{"formula": "FeSi", "sg": "Fm-3m", "xc": "DFT (LDA)", "remark": "not the ground state; doubtful", "energy relative to the P213 structure [meV/atom]": 807.1}